wurtzite ZnO (space group P6₃mc), palladium on the zinc site, charge +2, spin 1, about C3v symmetry, nucleus: Pd with 5 O at 1.99 to 2.01 Å, part of the defect and with the most spin by DD-PBE0 on HSE06 geometries (remark: transition-metal guests' couplings missed their lab check; the orbital term is left out, and may be large) → dipolar ¹⁰⁵Pd hyperfine coupling constant T (A∥ = A_iso + 2T) 32.2 MHz
a single W adatom on Pt(111) with a quarter monolayer of I by r2SCAN+rVV10 (remark: this method missed its lab check on metal adatoms; the program warned about an electronic state; the slab's magnetism may be an artefact; the added element's arrangement is assumed) → E_ads (vs. isolated atom, negative = bound) -7.335 eV
Zn(OH)(H₂O)₂-OZn(OH)(H₂O)₂ (solvent: water), reactant, before attack at the bond written as a dash by B3LYP-D4/C-PCM → Zn-O bond distance (bond to the leaving group) 2.000 Å
surface reaction Si₃H₈* → SiH₃SiH₂SiH₂* + H* on silicon-terminated NbSi₂(101̄2) precovered with 3.9 N(CH₃)₂/nm², surface cell area 1.53 nm² by r2SCAN+rVV10//rev-vdW-DF2 (remark: the same calculation in rev-vdW-DF2 missed its lab check on clean surfaces' barriers; the surface itself rearranges; the layer rearranges into a higher form than its reference, and a lower one may exist; it binds differently on the clean surface; the top lies below the separated reactants or products) → coverage-induced shift of the transition-state energy from its clean-surface value, both relative to the gas phase 1.03 eV
monoclinic ZrO₂, hafnium on the zirconium site neighboring gallium on the zirconium site, charge 0, spin 1/2, about C1 symmetry, nucleus: O with 3 Zr at 2.03 to 2.18 Å, 2.93 Å from the atom with the most spin by HSE06 hybrid DFT (remark: a lower, rearranged state exists) → isotropic ¹⁷O HFCC -4.05 MHz, anisotropic part b of the ¹⁷O hyperfine interaction (A∥ = a_iso + 2b) -4.38 MHz, C_Q(¹⁷O) -0.96 MHz, EFG asymmetry parameter η 0.57, spin-up minus spin-down electron count in the atom's Voronoi cell 0.024 electrons, l = 0 projected spin population in the atom's PAW sphere 0.001 electrons
wurtzite GaN (space group P63mc), Ca on Ga's site next to S on N's site, in its lowest form at each charge by DD-r2SCAN (remark: not checked against measurements) → lowest eigenvalue of the elastic dipole tensor in charge state 0 (positive for lattice expansion) 21.4 eV, intermediate eigenvalue of the elastic dipole tensor in charge state 0 (positive for lattice expansion) 32.7 eV, largest eigenvalue of the defect force-dipole tensor at charge 0 (positive when the defect expands the lattice) 32.7 eV
rhombohedral perovskite LaAlO₃, rhodium on the lanthanum site, μ_i = μ_i(pure element) for every species by r2SCAN with HSE06 band edges (remark: not checked against measurements) → formation energy with the Fermi level at midgap 9.92 eV, stable charge state q at midgap E_F -1 e
step in which surface-bound cyclopentadienyl reacts with one O adatom to leave the CCHCHCHCH ring and OH bound to Rh(100) by harmonic transition-state theory on RPBE//rev-vdW-DF2 → log10 of the site-normalized forward rate constant in s⁻¹ at unit coverages, 200 °C -0.3, log10 of the site-normalized forward rate constant in s⁻¹ at unit coverages, 300 °C 1.8, log10 of the site-normalized forward rate constant in s⁻¹ at unit coverages, 400 °C 3.4, log10(k_rev/s⁻¹) at 300 °C, per site at unit coverages 8.1